Within RPBE, Cu substituting for Sc at the Σ11 (113)[1-10] symmetric tilt grain boundary in L12 Al3Sc (solute coverage 0.9 atoms/nm²) (remark: not checked against measurements) is found to have a ΔE_seg, most stable site, referenced to the like site in bulk Al₃Sc (negative for binding) of -0.92 eV.